Calculated properties

When ZrMo2O8 (P-31c) is calculated with r²SCAN+rVV10 and r²SCAN, the strongest infrared line is 751 cm-1, the strongest infrared line's intensity is 7483 km/mol, the total infrared intensity is 15549 km/mol and the highest polar longitudinal frequency is 1021 cm-1.
We ran r2SCAN on Cu2ZnSnSeS3 (P1) (at 300 K) and found that its lattice thermal conductivity (a) is 8.2 W/(m K), its lattice thermal conductivity (b) is 7.4 W/(m K) and its lattice thermal conductivity (c) is 8.1 W/(m K).
We ran r2SCAN on Zn2AlAsO6 (C2/c) (at 600 K) and found that its frequency below which heat is carried in 100 nm grains (50%) is 75 cm-1 and its frequency below which heat is carried in 100 nm grains (90%) is 279 cm-1.
We ran r²SCAN+rVV10 on TcCl3 (C2/m) (at 300 K) and found that its lattice thermal conductivity (a) is 9.9 W/(m K), its lattice thermal conductivity (b) is 11 W/(m K) and its lattice thermal conductivity (c) is 2.1 W/(m K).
We ran PBEsol+U on Na2Cu5Si4O14 (P-1) and found that its electronic permittivity is 3.61, its ionic permittivity is 2.88, its refractive index is 1.90, its birefringence is 0.277, its reflectance below the gap is 0.096 and its electronic polarisability is 33.6 Å³ per formula unit.
When Ca2GaRhO5 (Cmc21) (temperature: 600 K) is calculated with r2SCAN, the median free path (heat carriers) is 7.4 nm, the median speed (heat carriers) is 3.0 km/s and the median lifetime (heat carriers) is 2.1 ps.
When Ba4FeTaO8 (Cmmm) is calculated with r²SCAN+U, the rms displacement at 298 K (Ba, a) is 0.084 Å, the rms displacement at 298 K (Ba, b) is 0.074 Å, the rms displacement at 298 K (Ba, c) is 0.084 Å, the rms displacement at 298 K (Fe, a) is 0.070 Å, the rms displacement at 298 K (Fe, b) is 0.073 Å and the rms displacement at 298 K (Fe, c) is 0.069 Å.
We ran r2SCAN on Be4TeO7 (F-43m) and found that its rms displacement along one axis at 0 K (Be) is 0.056 Å, its rms displacement along one axis at 0 K (Te) is 0.026 Å and its rms displacement along one axis at 0 K (O) is 0.050 Å.
We ran r²SCAN + SOC on holes in BaZnP2O7 (P-1) (remark: The holes are so heavy that they may hop rather than move in bands, which the calculation assumes) and found that its Seebeck coefficient at 900 K (doping 1e+18 per cm³) is 830 μV/K, its Seebeck coefficient at 900 K (doping 1e+19 per cm³) is 632 μV/K, its Seebeck coefficient at 900 K (doping 1e+20 per cm³) is 434 μV/K and its Seebeck coefficient at 900 K (doping 1e+21 per cm³) is 240 μV/K.
When NiTiMoO6 (P42nm) is calculated with r²SCAN+U (remark: has imaginary modes; without LO-TO splitting), the highest zone-center phonon is 856 cm-1.
When ordered ZnTe0.8S0.2 (Imm2) is calculated with r²SCAN+rVV10, the calculated least direct gap with spin-orbit coupling is 1.31 eV.
We ran r²SCAN+rVV10 on BiSiSe3 (R-3) (temperature: 300 K) and found that its frequency below which heat is carried in 100 nm grains (50%) is 33 cm-1 and its frequency below which heat is carried in 100 nm grains (90%) is 89 cm-1.